With OFR2, we obtain for a Nb-for-Si substitution (site 2 of 5) in 15R-SiC (substituted fraction x = 1/20) (remark: doubtful: it includes the strain energy of another functional's geometry) an energy of substitution of 3.11 eV.

Calculations on a Cl-for-O substitution in ScCuOS (R-3m) (substituted fraction x = 1/8) with r²SCAN yield an energy of substitution of 4.54 eV.

Calculations on a Bi-for-Te substitution (site 1 of 2) in Cd6SSe3Te2 (Pm) (substituted fraction x = 1/8) with HSE yield an energy of substitution of 2.23 eV.

With HSE, we obtain for a Fe-for-Mn substitution in a sheet of Mn2CoO6 (substituted fraction x = 1/8) (remark: doubtful: the cell may not be fully relaxed) an energy of substitution of 1.87 eV.

Calculations on a Rb-for-Ba substitution in LiBaAs (P-6m2) (substituted fraction x = 1/8) with r²SCAN+D3(BJ) yield an energy of substitution of 2.32 eV.

Calculations on a Cd-for-Ga substitution (site 1 of 2) in Cs3GaP2 (P2_1/c) (substituted fraction x = 1/8) with revTPSS (remark: doubtful: it includes the strain energy of another functional's geometry) yield an energy of substitution of 1.42 eV.

Calculations on Re substituting for Si (next to 6 Co and 3 Ti) in TiCoSi (P31m) (1 in 9) with r²SCAN yield an energy of substitution of 2.94 eV.

With r²SCAN, we obtain for a Re-for-Ga substitution in chalcopyrite AgGaTe2 (substituted fraction x = 1/8) an energy of substitution of 3.34 eV.

Calculations on an Ag-for-Hg substitution (next to 2 Se and 2 Te) in ordered Cd0.6Hg0.4Se0.8Te0.2 (P1) (substituted fraction x = 1/6) with SevenNet-l3i5 (machine-learned potential) yield an energy of substitution of 0.33 eV.

Calculations on Li substituting for Mg in Mg2Pt9Ag (P4/mmm) (1 in 4) with HSE yield an energy of substitution of 0.93 eV.

Calculations on Si substituting for Al in HfNb2Al2 (P4/mbm) (1 in 12) with r²SCAN yield an energy of substitution of -1.33 eV.

Calculations on an Au-for-Pt substitution (site 1 of 4) in Ti2Pt9Ge (P4/mmm) (substituted fraction x = 1/18) with r²SCAN+rVV10 yield an energy of substitution of 0.91 eV.

With GGA-PBEsol, we obtain for a Si-for-As substitution in ordered AlP0.75As0.25 (P3m1) (substituted fraction x = 1/4) an energy of substitution of 1.96 eV.

Calculations on As substituting for N in Zr6NO (R-3) (1 in 4) with r²SCAN+SOC yield an energy of substitution of 2.97 eV.

With r²SCAN+SOC, we obtain for a K-for-Ba substitution in Ba3Mg4Zn4 (I-42m) (substituted fraction x = 1/9) (remark: doubtful: it includes the strain energy of another functional's geometry) an energy of substitution of 0.92 eV.

Calculations on Sn substituting for Al in AgAlS2 (P3m1) (1 in 9) with r²SCAN+rVV10 yield an energy of substitution of 2.79 eV.